First-principles data

compound; symmetry; method; ΔH_f [eV/atom]
VAgCs2Te4; Fddd; DFT (PBE); -0.63
NbKSe2; P6_3/mmc; r²SCAN+rVV10; -1.20
SnAuCuTe3; Cc; HSE06 hybrid DFT; -0.19
Be2SbO2; P2_1/c; r²SCAN+rVV10; -2.25